crystal; space group; method; enthalpy of formation [eV atom⁻¹]
FeCuC (iron copper carbide); No. 166; r2SCAN; 0.26